Computed values

Compound; Space group; System; Method; Result
La-Zr-Al compound LaZr5Al4; P4/mmm, no. 123; -; hybrid DFT (HSE06); density of states within about 0.2 eV of the Fermi level 0.621 states/eV per atom
titanium niobium carbide (TiNb5C3); R3, no. 146; -; DFT (r2SCAN); density of states within about 0.2 eV of the Fermi level 0.562 states/eV per atom
Au2In; Cmcm; -; DFT-PBEsol; "density of states within about 0.2 eV of the Fermi level 0.324 states/eV per atom; Drude plasma energy (mean over directions) 7.750 eV; resistivity times mean free path, ρλ (mean over directions) 9.801 10⁻¹⁶ Ω m²"
Mg-Pd-Al compound Mg2Pd2Al; Immm, no. 71; +1.5% uniaxial strain along [001], other dimensions held; hybrid DFT (HSE06); "density of states within about 0.2 eV of the Fermi level 0.332 states/eV per atom; energy relative to the unstrained cell 0.932 meV/atom; uniaxial stress, positive in tension 1.427 GPa"